formula; space group; system; method; remark; result
MoTiZr₂C₄; R3m, no. 160; -; HSE06; -; density of states within about 0.4 eV of the Fermi energy 0.191 states/eV per atom
Hf8Ga2C3N3; P-3m1; neutral H interstitial, 48-atom cell; PBEsol; -; density of states within about 0.4 eV of the Fermi energy 0.232 states/eV per atom
Al₇Ag; Fm3̄m, no. 225; tin substituting for aluminum (next to 2 Ag and 10 Al), 1 in 28; PBEsol; -; density of states within about 0.4 eV of the Fermi energy 0.355 states/eV per atom
Heusler AlRu₂Nb; -; cobalt substituting for ruthenium, 1 in 16; r2SCAN; doubtful; density of states within about 0.4 eV of the Fermi energy 0.243 states/eV per atom
Ga₅InMg₆; C2/m, no. 12; neutral magnesium vacancy (next to 6 Ga, 2 In and 4 Mg), 24-atom cell; r2SCAN+D3(BJ)-ATM; -; density of states within about 0.4 eV of the Fermi energy 0.342 states/eV per atom
TiRu3P2; Pmc21; -; r2SCAN; -; density of states within about 0.4 eV of the Fermi energy 0.388 states/eV per atom
CuNiCo₄; P3m1, no. 156; iron substituting for cobalt (site 4 of 8), 12.5% Fe; r2SCAN; -; "density of states within about 0.4 eV of the Fermi energy 0.751 states/eV per atom; spin polarization ratio near the Fermi energy -64.08 %; net μ_spin per cell 16.39 Bohr magnetons; maximum local spin moment 2.802 Bohr magnetons"
Ga₆NiCa; P4/mmm, no. 123; neutral gallium vacancy (9-fold site), 32-atom cell; r2SCAN+rVV10; -; density of states within about 0.4 eV of the Fermi energy 0.290 states/eV per atom
Sc₂YO₄; Cmcm, no. 63; -; HSE06; -; density of states within about 0.4 eV of the Fermi energy 0.120 states/eV per atom
Ir₂CoMoTi₂Si₃; Amm2, no. 38; -; r2SCAN; -; "density of states within about 0.4 eV of the Fermi energy 0.667 states/eV per atom; ΔE_mix vs. Amm2 Ti₂MoCo₃Si₃ and Amm2 Ti₂MoIr₃Si₃ -3.306 meV per atom"
1T-ZrTe2; P-3m1; Ta substituting for Zr, 1 in 9; r2SCAN+rVV10; -; density of states within about 0.4 eV of the Fermi energy 0.327 states/eV per atom
CoIr₃La₂Si₄; P4̄m2, no. 115; neutral silicon-on-iridium antisite (site 1 of 3), 30-atom cell; PBEsol; -; density of states within about 0.4 eV of the Fermi energy 0.479 states/eV per atom
Ti₂CaO₄; Cmcm, no. 63; -; AM05+U; -; density of states within about 0.4 eV of the Fermi energy 0.367 states/eV per atom
RhLaSiN; P4/nmm, no. 129; -; SOGGA; -; density of states within about 0.4 eV of the Fermi energy 0.361 states/eV per atom
strontium nickelate; Pm3̄m, no. 221; neutral strontium vacancy, 40-atom cell; r2SCAN; doubtful: the cells may be in different spin or electronic states, so their differences needn't come from the stated change; "density of states within about 0.4 eV of the Fermi energy 0.843 states/eV per atom; net μ_spin per cell 7.144 Bohr magnetons; maximum local spin moment 0.430 Bohr magnetons"
ZrTi2V2N5; R-3m; S substituting for N (next to 6 V), 1 in 20; PBEsol; -; "density of states within about 0.4 eV of the Fermi energy 0.469 states/eV per atom; spin polarization ratio near the Fermi energy -0.50 %; net μ_spin per cell 0.755 Bohr magnetons; maximum local spin moment 0.469 Bohr magnetons"
CuGe2As3; Cm; Se substituting for As (next to 2 Cu and 2 Ge), 1 in 15; PBEsol; -; density of states within about 0.4 eV of the Fermi energy 0.193 states/eV per atom
Mo₅Ta₃; Im3̄m, no. 229; -; r2SCAN; -; density of states within about 0.4 eV of the Fermi energy 0.562 states/eV per atom
C15 V₂Ta; -; zirconium substituting for vanadium, 1 in 16; WC; -; density of states within about 0.4 eV of the Fermi energy 1.213 states/eV per atom
CuIrCa₂N; P4/mmm, no. 123; -; r2SCAN-L; -; density of states within about 0.4 eV of the Fermi energy 0.364 states/eV per atom
Sc5GeS5; C2/m; Se substituting for S (site 2 of 3), 1 in 20; r2SCAN; -; density of states within about 0.4 eV of the Fermi energy 0.223 states/eV per atom
Rh₃IrCa₂; R3̄m, no. 166; neutral iridium vacancy, 24-atom cell; r2SCAN; doubtful: the average over energy may be far from the value at the Fermi level itself, and can even change the other way; density of states within about 0.4 eV of the Fermi energy 0.907 states/eV per atom
Cu₂GdO₄; I4₁/a, no. 88; nitrogen substituting for oxygen, 1 in 16; r2SCAN; -; "density of states within about 0.4 eV of the Fermi energy 0.227 states/eV per atom; spin polarization ratio near the Fermi energy 76.60 %; net μ_spin per cell 31 Bohr magnetons; maximum local spin moment 6.767 Bohr magnetons"
Y₃LaAs₄; Cmmm, no. 65; neutral yttrium-on-lanthanum antisite, 32-atom cell; HSE06; -; density of states within about 0.4 eV of the Fermi energy 0.061 states/eV per atom